Calculated properties

SiO2(101) (α-cristobalite, single SiOH: 4.9 nm⁻²), O atom (in a molecule with no bond to the surface; bonded to C; accepting 2 H bonds from O) of intact adsorbed benzaldehyde, adsorbate coverage of 0.61 per nm²
functional: r2SCAN+rVV10
O-C bond distance: 1.23 Å
minimum H···A hydrogen-bond distance with this atom as acceptor A and O as donor: 1.71 Å
height relative to the topmost heavy atom of the surface before adsorption: 1.3 Å

amorphous InGaZnO4 of low density (4.75 g/cm³), O atom (bonded to 2 Ga and 1 Zn; 3.13 Å from the defect) at an O vacancy (charge +2; the missing O was bonded to 1 In, 1 Ga and 1 Zn; nearest metals In at 2.3 Å, Zn at 2.4 Å, Ga at 2.7 Å, Zn at 2.9 Å and Zn at 3.5 Å)
functional: r2SCAN meta-GGA
remark: not checked against measurements; a learned potential made the glass; includes a lasting rearrangement of the glass; without the cell's charged background, about 0.2 eV higher per unit of positive charge; with the core hole its sign may differ
O 1s binding energy shift in the initial-state approximation, relative to the O mean in the pristine film: -0.32 eV
initial-state O 1s core-level shift (CLS) from the same atom's binding energy in the pristine structure: 0.26 eV

monoclinic ZrO2 [P21/c], Ga on Zr's site next to N on O's site, charge +2, at a 3-fold site of O, C1 symmetry, local vibrational mode: the only one
functional: r2SCAN meta-GGA
remark: its lab check passed, but had no case like this
harmonic ¹⁴N → ¹⁵N isotope shift for the defect N atom: -18.0 cm^-1
Δω_harm (¹⁶O → ¹⁸O at an O site 1.41 Å from the defect N): -16.2 cm^-1

gaseous Ta((CH3)3CN)(N(CH3)2)3
functional: ωB97X-D3(BJ)
permanent electric dipole moment (μ): 1.52 D

a free-standing (110) film of 3 cation layers cut from monoclinic (P21/c) Hf0.5Zr0.5O2, Hf and Zr in alternate planes, bare
functional: HSE06 on r2SCAN+rVV10 geometries
remark: not checked against measurements; it may have no barrier to the lower form; only metastable; the k-mesh can miss a band edge
EA (bulk band edge, higher-vacuum-level surface): 1.23 eV
depth of the bulk conduction band minimum below vacuum on the lower-vacuum-level side: 1.17 eV

SiH2(NEt2)2 adsorbed on TiN(111), with a full layer of O in the places of the next N, not dissociated, surface concentration 0.68E14 cm-2
functional: r2SCAN+rVV10
remark: not checked against measurements; an idealized termination; at best metastable, as a reacted form is lower in r2SCAN+rVV10; a bond of the surface opens
binding energy to the surface (negative if bound): -1.36 eV

cubic Sc2O3, point defect Cr_Sc, 8a site, CN = 6 (O), d_avg = 2.12 Å
functional: DD-RSH-CAM
distance between Cr and its nearest neighbor O in the +3 charge state: 1.64 Å
off-centre displacement of the Cr atom at charge +3: 0.22 Å
distance between Cr and its nearest neighbor O in the +1 charge state: 1.90 Å
off-centre displacement of the Cr atom at charge +1: 0.00 Å
distance between Cr and its nearest neighbor O in the 0 charge state: 2.04 Å
off-centre displacement of the Cr atom at charge 0: 0.00 Å

chlorinated m-HfO2(-111) with 9.2 Cl/nm², reaction Hf(CH3)2* + 2 Cl* → Hf vacancy + HfCl2(CH3)2(g) at a top Hf atom (originally bonded to 4 O and 3 Cl), lateral cell area of 1.31 nm²
functional: HSE06-D3(BJ)//r2SCAN+rVV10
remark: not checked against measurements; includes the strain of a crowded layer; may include a rearrangement of the surface
E_des of the etch product: 1.91 eV

Σ3 asymmetric tilt grain boundary in face-centred cubic gold that joins an (441) plane to an (225) plane about the [1-10] tilt axis
functional: LAK + Landauer transport
remark: the same calculation in r2SCAN missed its lab check
area-normalized resistance: 0.107 fΩ m²
average electron reflection coefficient, incident from the (441) grain: 9.87 %
average electron reflection coefficient, incident from the (225) grain: 7.39 %
ballistic Landauer conductance per unit area: 0.8088 ×10¹⁵ S/m²

gas-phase reaction HfCpCl3 + Si(NH2)4 → Hf(NHSi(NH2)3)Cl3 + CpH, second reactant: a molecular model of an amino group; surface modeled: silicon nitride
functional: transition-state theory with Eckart tunneling on ωB97M-V//ωB97X-D3(BJ)
remark: not checked against measurements; the pair has a much lower bound form, so the molecule may stay on the site instead; another of the model's groups binds in the highest saddle, which may lie too low
high-pressure-limit log₁₀(reaction efficiency per collision) at 100 °C: -14.1
high-pressure-limit log₁₀(reaction efficiency per collision) at 200 °C: -12.7
high-pressure-limit log₁₀(reaction efficiency per collision) at 300 °C: -11.7
high-pressure-limit log₁₀(reaction efficiency per collision) at 400 °C: -11.0

one N atom replacing one O atom in amorphous Ga-Zn oxide (Ga:Zn atomic ratio 1:5), site: O, original coordination: 4 Zn (1.90, 1.95, 1.99, 2.06 Å)
functional: HSE06 hybrid DFT
remark: a learned potential made the glass; not checked against measurements, and a related check on crystals missed; one site in one model
(+1/-1) transition level above the valence band: 1.27 eV

rutile SnO2 [P42/mnm], interstitial As, in the lowest form on its migration path
functional: HSE06 hybrid DFT
remark: depends on the cell's size; a rival form or path lies close; not checked against measurements
relaxation volume for q = +3, EF at the VBM: 17.2 Å³
relaxation volume ΔV_rel of the +3 charge state, Fermi energy at the conduction band edge: 43.6 Å³

amorphous Al2O3 with 7.2 OH per nm², surface O atom (bonded to H, and to S of the adsorbate; accepting an H bond from O, donating an H bond to O; 0.1 Å below the adsorbate-free surface's top heavy atom) beside reacted atomic S (turned into HOS (with OH from the slab, on Al)), coverage 0.90 per nm²
functional: r2SCAN ΔSCF on r2SCAN+rVV10 geometries
remark: its lab check passed, but had no case like this; one small patch, and a learned potential made the glass; the surface is metastable, as it has a lower form; other products may be lower
O 1s XPS binding energy referred to the vacuum level of the surface before adsorption and calibrated to a single measured peak: 537.73 eV
O 1s binding energy shift relative to the substrate peak: 1.70 eV
O 1s XPS shift due to initial-state effects, measured from the substrate's own peak: 1.37 eV
O 1s core-level shift from the substrate line (final-state part only): 0.33 eV

gaseous WC4F6O4 in the saturated vapor over solid W2(O2CCF3)4, molecules joined by long bonds, space group P-1, 1 formula unit per primitive cell, hypothetical packing copied from the Mo analogue
functional: r2SCAN-D4//rev-vdW-DF2
remark: the same calculation in rev-vdW-DF2 missed its lab check on differences between like compounds; melting and decomposition are ignored; this method overstates metal-organics' vapor pressures, on average over tenfold; a very soft mode may overstate the entropy and pressure
vapor mole fraction yi at P_sat = 1 Torr: 1.3e-33

an O vacancy holding one H in amorphous In-Zn oxide (In:Zn = 1:5), mean over sites, Fermi level at the conduction band minimum, against ½O2 and ½H2
functional: HSE06 hybrid DFT
remark: a learned potential made the glass; not checked against measurements; some of its traps are shallow in r2SCAN, and may ionise in a larger cell
charged-state formation energy (q = -1): 4.50 eV

LaAg2 [Imma], r2SCAN-relaxed structure, a < b < c
functional: LAK + Boltzmann transport with a constant mean free path
remark: the same calculation in r2SCAN missed its lab check
apparent carrier concentration from the magnitude of the mean Hall coefficient at 295 K: 8.72 ×10²² cm⁻³
Hall mobility per nm of mean free path at 295 K: 0.472 cm² V⁻¹ s⁻¹

TiTaN2 [I4_1/amd], Ru diffusion by exchange with a vacancy, ordered compound, not a random alloy, X_N–V_N pair (X = migrating atom)
functional: optB86b-vdW on r2SCAN geometries
remark: the same calculation in r2SCAN missed its lab check; diffusion in real samples may be far faster
activation energy of diffusion with equilibrium vacancies, referenced to N2: 3.99 eV

Si [Fd-3m], Bi solute atom at an Si lattice site, coherent TB on (111),, 0 charge state, dopant plus its carrier as at high doping levels, with respect to its bulk site
functional: r2SCAN (VASP)
remark: not checked against measurements
site energy ΔE in a hexagonal (ABA) stacking environment, 1.2 Å from the central plane of the planar defect: -0.055 eV
site energy at 2.0 Å from the fault center (cubic stacking): -0.056 eV
site energy at 4.3 Å from the fault center (cubic stacking): 0.026 eV
site energy at 5.1 Å from the fault center (cubic stacking): 0.006 eV
site energy at 7.5 Å from the fault center (cubic stacking): 0.004 eV

Re2Al [I4/mmm], antisite disorder, long-range order parameter -0.01, where 1 is ordered and 0 random
functional: DFT (PBEsol)
remark: a cell changed shape, which a film might not allow
mass density: 15.4 g/cc
volume dilatation referred to a perfect lattice of as many sites (uncertain by no less than 0.5 percentage points): 1.9 %

amorphous In-Ga-Zn oxide (In:Ga:Zn = 5:1:6), O atom (neighbours Ga at 2.03 Å (which has 5 O), Zn at 2.07 Å (4 O), In at 2.13 Å (6 O), In at 2.25 Å (5 O); 2.52 Å from the defect) at an O vacancy holding two H (charge 0; as two H on metals; the missing O was bonded to 2 In and 1 Ga; nearest metals Ga at 1.8 Å, In at 2.1 Å, Zn at 3.0 Å, In at 3.2 Å and Zn at 3.4 Å)
functional: HSE06 ΔSCF on r2SCAN geometries
remark: not checked against measurements; a learned potential made the glass; includes a lasting rearrangement of the glass
core-electron binding energy shift ΔCEBE of O 1s from the O mean in the defect-free film: -0.48 eV

surface reaction CHCHCO_ads → CCHCO_ads + H_ads on single-crystal Ru(0001)
functional: harmonic transition-state theory on RPBE//rev-vdW-DF2
decadic logarithm of the forward rate coefficient in s⁻¹ at 200 °C: 9.9
decadic logarithm of the forward rate coefficient in s⁻¹ at 300 °C: 10.5
decadic logarithm of the forward rate coefficient in s⁻¹ at 400 °C: 10.9
log10 kb (s⁻¹ per site, unit coverages) at 300 °C: 8.3

Al-terminated CsCl-type NiAl(100) roughened by 0.75 monolayer of its own atoms on random lattice sites, mean of 2 samples, 131 Å² surface cell
functional: r2SCAN meta-GGA
remark: not checked against measurements
fraction of reflected electrons with conserved in-plane wavevector: 0.26
proportion of electrons scattered into another band on reflection: 0.16

Rh(CH2CHCH2)2(CH2CHCH) adsorbate on Si-terminated RhSi(011) with the MnP structure (lattice axes b < a < c)
functional: rev-vdW-DF2
net Bader charge of the adsorbate: -2.44 e
work function change upon adsorption at one adsorbate per 1.58 nm²: -0.55 eV
highest-frequency harmonic mode of the adsorbate: 3090 cm^-1

copper cluster (n = 5) on a bare MgO(100) substrate, minimum-energy configuration found, non-reacted with the surface
functional: r2SCAN+rVV10
remark: this method missed its lab check
per-atom dissociation energy of the supported cluster into isolated adatoms: 1.15 eV
energy to remove one atom from the cluster as an isolated adatom: 1.65 eV
per-atom energy with the bulk metal as zero: 1.62 eV
binding energy per atom relative to free atoms (positive = bound): 2.52 eV
energy to split into supported clusters of 3 and 2 atoms: 1.95 eV